With r2SCAN+D3(BJ), we obtain for trigonal S2 Sn1 Te2 Zr1 in P-3m1 a theoretical band gap of 0.00 eV.
Calculations on trigonal Ag1 F6 Ru1 in P-31c (at p = 10 GPa) with B1WC yield a theoretical band gap of 1.76 eV.